Q: What does r²SCAN+rVV10 give for P6322 Ni3N(10-11) on P63mc InN(10-10) (remark: this method failed a lab check: work of separation)?
A: The work of separation is 2.90 J/m².

Q: What does r²SCAN+rVV10 give for CdCN2(11-20) [R-3m] deposited on MgO(100) [Fm-3m]?
A: The work of separation is 0.812 J/m², the shortest distance across is 2.28 Å and the interface dipole is 0.358 eV.

Q: What does r²SCAN+rVV10 give for GaSe(0001) [P63/mmc] deposited on Al5C3N(0001) [P63/mmc]?
A: The work of separation is 0.307 J/m², the shortest distance across is 3.30 Å and the interface dipole is 0.00351 eV.

Task: estimate the r²SCAN+rVV10 result for I41/amd MoB(001) on Pnna GeAsSe(001) (remark: this method failed a lab check: work of separation).
Answer: work of separation 1.01 J/m²